Simulation summary

KCu2TcCl8 (P-1) by r²SCAN+rVV10 -> electron mass 4° off the [011] direction 8.5 m_e, electron mass 17° off the [011̄] direction 12 m_e, electron mass in a direction 6° away from the perpendicular to the b–c plane 20 m_e
Sr₃Ir₄Zn₂ (C2/m) by r²SCAN -> saturation magnetic polarisation Js 0.064 T, degree of spin polarisation at the Fermi energy -42 %